First-principles data

| Crystal | System | Method | Remark | Adsorbate-modified work function [eV] |
|---|---|---|---|---|
| bare Ir(111) | reacted B2H6 (split into B2H3 (on Ir) and 3 × H (on Ir)), coverage 0.98 per nm² | r2SCAN on r2SCAN+rVV10 geometries | other products may be lower | 5.19 |
| bare Ru(0001) slab | adsorbed product of the step MoCl5 → MoCl4* + Cl*, θ = 0.99 nm⁻² | r2SCAN on r2SCAN+rVV10 geometries | the product may have lower forms | 4.78 |
| Mo(110), with half a layer of O in threefold hollows (2×1) | reacted CF3COOH (split into C2F3O2 (on Mo) and H (on Mo)), coverage 0.89 per nm² | r2SCAN on r2SCAN+rVV10 geometries | other products may be lower | 5.49 |
| bare TiN(100) | intact adsorbed O2, coverage 0.86 per nm² | r2SCAN on r2SCAN+rVV10 geometries | - | 3.52 |
| bare Rh(111) | intact adsorbed SiMe4, coverage 1.01 per nm² | r2SCAN on r2SCAN+rVV10 geometries | - | 4.44 |